Computed values

Ag2AuCu5 in Amm2; r²SCAN+D3(BJ); volume: 14 Å3/atom
RbTiBr₃ in P6₃/mmc, hexagonal; DFT (LDA); electronic DOS in a window of about ±0.2 eV centered on the Fermi energy: 0.569 states/eV per atom; spin polarization near EF: 73.08 %; largest on-site spin moment: 1.051 Bohr magnetons
SrNbNO₂ in Ima2, orthorhombic; revPBE0; calculated energy gap: 3.6 eV; vs lab value: SrNbNO2 (perovskite): optical gap 1.8 eV
PdFe₈Pt₃ in P2/m, monoclinic; PET-OMat-S (machine-learned potential) (remark: without LO-TO splitting); maximum zone-center phonon frequency (no LO-TO splitting): 252 cm⁻¹
NbB2 in P6/mmm, on the lattice of WB2; hybrid DFT (HSE06); C13: 274.4 GPa; C33: 468.5 GPa; C44: 257.6 GPa; isotropic Poisson ratio (VRH): 0.237; polycrystalline longitudinal sound velocity: 9.679 km/s; vt (polycrystal): 5.679 km/s
ZrTaCoNi₃ in R3m, rhombohedral; SevenNet-0 (machine-learned potential); volume: 13 Å3/atom
LiNbPtZn in F4̄3m, cubic; hybrid DFT (HSE06); calculated Eg^dir: 1.325 eV; Hill-averaged shear modulus GH: 81.76 GPa; Hill Young's modulus EH: 210.2 GPa; C11: 219.7 GPa; C12: 135.1 GPa; C44: 126.9 GPa
PbPdPt₂O₆ in Cmmm, orthorhombic; SCAN+rVV10; volume: 12 Å3/atom
Cs₂HI in P4/mbm, tetragonal, +1% biaxial strain in the (001) plane, other dimensions held; DFT (LDA); calculated Eg^dir: 2.283 eV
Fe₃Co₅Pd₂ in P3m1, trigonal; DFT (r2SCAN); formation energy from the elements: 0.1 eV per atom
LiSr2AuO4 in P4/mmm; DFT (PBEsol); formation energy from the elements: -2.0 eV per atom
MgAgGaSe3 in Cm; hybrid DFT (HSE06); calculated Eg^dir: 1.351 eV; harmonic mean of the directional hole effective masses: 0.814 m₀
C₁₄H₁₂N₂Se₄ in P1̄, triclinic, at 2 GPa; DFT (LDA); calculated energy gap: 0.3 eV
Rb₂VBr₅ in I4mm, tetragonal, -2.4% uniaxial strain along [001]; mBEEF; net magnetization: 0.2 μB/atom
WIr₄Ag₃ in I4/mmm, tetragonal; DFT (PBEsol) (remark: without LO-TO splitting); maximum zone-center phonon frequency (no LO-TO splitting): 220 cm⁻¹
UAsTe in I4/mmm, tetragonal; PBEsol+SOC (remark: doubtful); electronic DOS in a window of about ±0.2 eV centered on the Fermi energy: 1.863 states/eV per atom; largest on-site spin moment: 1.405 Bohr magnetons; maximum absolute m_orb over all atomic sites: 2.148 Bohr magnetons; vs lab value: ordered moment 1.6 μB (UGeTe type, for U)
VZnGa in P6₃/mmc, hexagonal, at 6 GPa; PBEsol+SOC; electronic DOS in a window of about ±0.2 eV centered on the Fermi energy: 0.607 states/eV per atom; largest on-site spin moment: 0.896 Bohr magnetons; maximum absolute m_orb over all atomic sites: 0.012 Bohr magnetons
Y₂Ga₃ in Cmcm, orthorhombic; DFT (r2SCAN); a-axis length: 4.224 Å; cell parameter along the b axis: 25.39 Å; lattice constant c: 4.127 Å; mass density: 5.808 g/cc; mean nearest-neighbour distance: 2.699 Å
MgCu₂SiSSe₃ in Cm, monoclinic, +1.6% biaxial strain in the (001) plane, other dimensions held; WC; harmonic mean of the directional hole effective masses: 0.437 m₀
Hf₃Zr₃CoSb₂ in P6̄2m, hexagonal; DFT (r2SCAN); volume: 21 Å3/atom
In₃Al₂N₄As in Imm2, orthorhombic; PET-OMat-S (machine-learned potential); Hill-averaged shear modulus GH: 49.82 GPa; Hill Young's modulus EH: 130.4 GPa; isotropic Poisson ratio (VRH): 0.309; empirical-model Hv: 7.522 GPa; polycrystalline longitudinal sound velocity: 5.693 km/s; vt (polycrystal): 2.992 km/s
Ba₃Mg₃In₂Ga in P6̄2m, hexagonal; SOGGA; volume: 31 Å3/atom
potassium manganese chloride (KMnCl₃) in Pm3̄m, cubic; DFT (r2SCAN); volume: 25 Å3/atom
Li₇TaO₆ in R3, rhombohedral, -0.5% biaxial strain in the (10-10) plane; DFT (PBEsol); volume: 9 Å3/atom